Simulation summary

TaBr₃ adsorbed on the Si-terminated TaSi₂(10-12) surface by r²SCAN+rVV10//rev-vdW-DF2 (remark: the same calculation in rev-vdW-DF2 missed its lab check on binding energies; the surface itself rearranges) => ΔG_ads (harmonic approximation, 200 °C, 10 Pa) -3.21 eV, ΔG_ads (harmonic approximation, 300 °C, 10 Pa) -2.90 eV, ΔG_ads (harmonic approximation, 400 °C, 10 Pa) -2.60 eV
the gas-phase dissociative ionization e⁻ + CoF2Cl → CoFCl⁺ + F + 2 e⁻ by r²SCAN-D4//ωB97X-D3(BJ) (remark: not checked against measurements) => 0 K thermochemical limit for the reaction 13.77 eV
Co at the coincidence interface of Ru(0001) with β-Si₃N₄(0001), most open Ru site substituted (one solute per 1.58 nm²), 25:3 commensurate cells, misorientation 30°, Si₃N₄ strains 2.6% and 2.6% by r²SCAN (remark: not checked against measurements; an idealized interface, with no sites tried inside the Si3N4) => segregation energy ΔE_seg from a bulk Ru substitutional site (negative if bound) -0.52 eV
V_O + N near the interface of a-Al₂O₃ on a-In₃GaZn₂O₈, 0.4 angstroms inside the In₃GaZn₂O₈ (amorphous) from interface 1 by TASK (remark: one site in one model; the glass itself may hold the carrier; the same calculation in HSE06 missed its lab check) => +1/0 CTL referenced to the VBM of amorphous In₃GaZn₂O₈ 0.36 eV, 0/-1 CTL referenced to the VBM of amorphous In₃GaZn₂O₈ 1.53 eV